Task: estimate the LDA result for Zr6CSn (R-3).
Answer: mean atomic volume 19.7 Å³ per atom

Task: estimate the EAM (force field) result for ZrPt8 (I4/mmm).
Answer: mean atomic volume 16.0 Å³ per atom